monoclinic Rb<sub>2</sub>HOCl (space group No. 11), (010) facet, 4.4 Å thick film / HSE12s / calculated minimum direct band gap: 4.744 eV
trigonal GaPbIO<sub>6</sub> (space group No. 149), (11-20) facet, 7.8 Å thick film / HSE06 hybrid DFT / calculated minimum direct band gap: 3.543 eV
monoclinic W<sub>2</sub>SnS<sub>5</sub>Te (space group No. 8), free-standing 2D crystal, 2 ML / vdW-DF-C09 / calculated minimum direct band gap: 0.534 eV
cubic HfSeTe (space group No. 216), (100) facet, 9.7 Å thick film / HSE06 hybrid DFT / calculated minimum direct band gap: 0.452 eV